First-principles data

With DFT (PBEsol), we obtain for Mo2IrO6 (P-3m1) (remark: not the ground state; without LO-TO splitting) a highest Γ-point phonon frequency of 595 cm⁻¹.
With PET-MAD-S 1.6 (machine-learned potential), we obtain for Zr12In2BiPb (Fm-3) (remark: without LO-TO splitting) a highest Γ-point phonon frequency of 203 cm⁻¹.
Calculations on Zn2In2GaGe (P1) with DFT (PBEsol) (remark: without LO-TO splitting) yield a highest Γ-point phonon frequency of 186 cm⁻¹.
With MACE-MPA-0+D3(BJ) (machine-learned potential), we obtain for Cs2BaSn2Te4 (C2/m) (remark: without LO-TO splitting) a highest Γ-point phonon frequency of 158 cm⁻¹.
Calculations on C7H3IN4 (P21) (at 1.5 GPa) with rVV10 (remark: without LO-TO splitting) yield a highest Γ-point phonon frequency of 3150 cm⁻¹.
With DFT (PBEsol), we obtain for Ti3NbRu3Co (P4mm) (remark: without LO-TO splitting) a highest Γ-point phonon frequency of 358 cm⁻¹.
With hybrid DFT (HSE06), we obtain for Ti4Ge3O (Cmmm) (remark: without LO-TO splitting) a highest Γ-point phonon frequency of 512 cm⁻¹.
Calculations on PbCdSnS3 (P3m1) with PET-OMAD-S (machine-learned potential) (remark: without LO-TO splitting) yield a highest Γ-point phonon frequency of 258 cm⁻¹.
With MACE-MPA-0 (machine-learned potential), we obtain for SrCoHgGa2 (P4/mmm) (remark: without LO-TO splitting) a highest Γ-point phonon frequency of 296 cm⁻¹.
With CHGNet 0.3.0 (machine-learned potential), we obtain for Cu2MnAlO4 (P-3m1) (remark: without LO-TO splitting) a highest Γ-point phonon frequency of 675 cm⁻¹.
With MACE-MPA-0 (machine-learned potential), we obtain for CdHfSi2O7 (C2) (remark: without LO-TO splitting) a highest Γ-point phonon frequency of 1002 cm⁻¹.
Calculations on Cd2Si (Fm-3m) with DFT (PBEsol) (remark: without LO-TO splitting) yield a highest Γ-point phonon frequency of 194 cm⁻¹.
With PET-OMAD-S (machine-learned potential), we obtain for Ga4BN2As3 (R3m) (remark: without LO-TO splitting) a highest Γ-point phonon frequency of 706 cm⁻¹.
Calculations on Cu6MgGe (P4/mmm) with HISS (remark: doubtful: it relaxed to a cell whose proportions differ from the given one's by over 8%; without LO-TO splitting) yield a highest Γ-point phonon frequency of 287 cm⁻¹.
Calculations on YCo2B2 (Fddd) with MACE-MPA-0 (machine-learned potential) (remark: without LO-TO splitting) yield a highest Γ-point phonon frequency of 707 cm⁻¹.
With DFT (PBEsol), we obtain for cubic sodium tetraselenoantimonate (under 6 GPa pressure) (remark: without LO-TO splitting) a highest Γ-point phonon frequency of 265 cm⁻¹.